According to r²SCAN+rVV10 on r²SCAN geometries, cleavage along a (111) plane doped with Sc at Al sites in cubic Al (aluminum) (space group Fm3̄m, No. 225) (3.63 Sc atoms/nm² (1 per 4 primitive surface cells), charge-neutral supercell, cleaved between atomic layers 2.30 Å apart) (remark: not checked against measurements) has a relaxed work of separation W_sep (both surfaces combined) of 2.25 J/m2.

According to RPBE on rescaled PBEsol geometries, cleavage along a (0001) plane doped with Ag at Co sites in hexagonal Co (cobalt) (space group P6₃/mmc, No. 194) (4.78 Ag atoms/nm² (1 per 4 primitive surface cells), charge-neutral supercell, cleaved between atomic layers 1.98 Å apart) (remark: not checked against measurements) has a relaxed work of separation W_sep (both surfaces combined) of 2.82 J/m2.